First-principles data

HSE gives Li2Ti7Nb6O30 in P3, trigonal (-4.5% uniaxial strain along [1-100], other dimensions held) a theoretical VBM–CBM gap of 4.04 eV. DD-r²SCANH gives C7H8S in P2_1, monoclinic a theoretical VBM–CBM gap of 6.62 eV. r²SCANh predicts that MgHg2Te3 in Cmc21 has a theoretical VBM–CBM gap of 1.18 eV. HSE gives MnCoGe in P63/mmc (-1.5% uniaxial strain along [11-20]) a theoretical VBM–CBM gap of 0.00 eV. HISS predicts that Pt2NiAgCo8 in P2/m, monoclinic (+2% uniaxial strain along [010], other dimensions held) has a theoretical VBM–CBM gap of 0.00 eV. DFT-LDA gives Cs2CaZn2S4 in C2/m, monoclinic (on the lattice of Cs2CaCd2S4) a theoretical VBM–CBM gap of 2.44 eV. HSE predicts that YAlGeO5 in Pbam (+4.5% biaxial strain in the (010) plane, other dimensions held) has a theoretical VBM–CBM gap of 5.28 eV. WC predicts that MgZn4SSe4 in R3m, rhombohedral (+1.5% biaxial strain in the (10-10) plane, other dimensions held) has a theoretical VBM–CBM gap of 1.38 eV. HSE predicts that MnNiTe2O8 in P-3m1, trigonal (remark: doubtful: two programs disagree under PBEsol) has a theoretical VBM–CBM gap of 1.90 eV. HSE predicts that Ba2PtNi3 in R-3m (-1% uniaxial strain along [0001]) has a theoretical VBM–CBM gap of 0.00 eV. r²SCAN-L gives CrAu6In in P4/mmm, tetragonal (no spin) a theoretical VBM–CBM gap of 0.00 eV. HSE predicts that BaLaPd2P2 in P-3m1, trigonal (-3.6% biaxial strain in the (0001) plane, other dimensions held) has a theoretical VBM–CBM gap of 0.00 eV. HSE predicts that In3AlN2As2 in Pmm2, orthorhombic (on the lattice of In3AlN2P2) has a theoretical VBM–CBM gap of 0.00 eV. rev-vdW-DF2 gives Sn2PSe2 in R-3m, rhombohedral (+1.6% uniaxial strain along [11-20]) a theoretical VBM–CBM gap of 0.00 eV. DD-r²SCANH predicts that Na2Ba2UO2S4 in P-1, triclinic has a theoretical VBM–CBM gap of 3.12 eV. GGA-PBEsol gives Al6NP4As in P3m1, trigonal a theoretical VBM–CBM gap of 0.19 eV.